DFT results

r2SCAN+rVV10 run on OH-terminated m-HfO2(-111) (terminal OH: 2.3 nm⁻², bridging OH: 2.3 nm⁻²), Ga atom (bonded to 3 Cl, and to O of the surface) of intact adsorbed GaCl3, surface concentration Γ = 0.76 nm⁻² finished: length of the shortest gallium–chlorine bond = 2.14 Å, d_max(Ga–Cl) = 2.23 Å, gallium–oxygen bond distance to the surface = 1.86 Å, z coordinate relative to the highest non-hydrogen atom of the slab without adsorbate = 1.2 Å